DFT results

| Crystal | Space group | Case | Theory | Remark | Result |
|---|---|---|---|---|---|
| Sn₂GeSiO₈ | No. 35 | +2% biaxial strain in the (001) plane | PBE | - | hole mass (harmonic mean over directions) 1.640 m_e; energy relative to the unstrained cell 6.877 meV/atom; mean in-plane stress, positive in tension 5.253 GPa |
| Cs₂KInI₆ | No. 225 | +2.4% biaxial strain in the (001) plane | PBEsol | doubtful | hole mass (harmonic mean over directions) 1.177 m_e |
| Cd2SSe | P3m1 | +2.4% biaxial strain in the (10-10) plane | PBE | - | hole mass (harmonic mean over directions) 0.270 m_e; energy relative to the unstrained cell 6.420 meV/atom; mean in-plane stress, positive in tension 1.669 GPa |
| water | No. 102 | +1.2% uniaxial strain along [001] | GLLB-SC | doubtful | hole mass (harmonic mean over directions) 3.172 m_e |
| ordered AlP₀.₆As₀.₄ | No. 119 | - | optB88-vdW | - | hole mass (harmonic mean over directions) 0.341 m_e |
| CuAu-I Ga₀.₅Al₀.₅As | - | -1.5% biaxial strain in the (001) plane, other dimensions held | rSCAN | - | hole mass (harmonic mean over directions) 0.200 m_e; energy relative to the unstrained cell 5.916 meV/atom; mean in-plane stress, positive in tension -2.820 GPa |
| SnGe₂O₆ | No. 5 | +2.4% biaxial strain in the (001) plane, other dimensions held | PBE | doubtful | hole mass (harmonic mean over directions) 4.503 m_e |
| θ-Al2O3 | C2/m | -0.8% uniaxial strain along [010] | BLYP+D3(BJ) | - | hole mass (harmonic mean over directions) 3.528 m_e |